{"compound": "In2SeS", "space_group": "P3m1", "method": "vdW-DF-cx", "formation energy [eV per atom]": -0.37}
{"compound": "hexagonal SrZnOSe", "space_group": "P63mc", "system": "(21-30) facet", "method": "DFT (r2SCAN)", "surface energy [J/m2]": 0.63}
{"compound": "orthorhombic CuGaSeS", "space_group": "I212121", "method": "hybrid DFT (HSE06)", "formation energy [eV per atom]": -0.68}
{"compound": "A15 Nb3Te", "system": "(100) facet", "method": "DFT (r2SCAN)", "work function φ [eV]": 3.75}
{"compound": "monoclinic Na2MnSiO4", "space_group": "Pc", "method": "HSE06, on the structure from r²SCAN", "high-frequency dielectric constant": 2.57}
{"compound": "rhombohedral Sr2Pd3In", "space_group": "R-3m", "method": "r²SCAN, from the Fermi surface", "directionally averaged Drude plasma energy [eV]": 3.97}
{"compound": "monoclinic MgTeO4", "space_group": "P2/c", "method": "r²SCAN+rVV10", "LTC in the direction of easiest heat flow at room temperature from the phonon Boltzmann equation at the r2SCAN level [W/(m K)]": 18.64}
{"compound": "HgZnGe2As4", "space_group": "I-4", "method": "r²SCAN+rVV10", "phonon mean free path at 50% cumulative lattice thermal conductivity at room temperature (BTE, r2SCAN) [nm]": 93.5, "Γ_4ph/Γ_total of heat-carrying phonons at room temperature (r2SCAN, BTE) [%]": 17.5}